Y3Pd2Zn [P4/mmm] / rVV10 (remark: doubtful: it includes the strain energy of another functional's geometry) / formation energy from the elements: -0.72 eV per atom